First-principles data

According to DFT-PBEsol, MnB4 in Pnnm has a longest distance from Mn to its first shell of neighbours of 2.226 Å.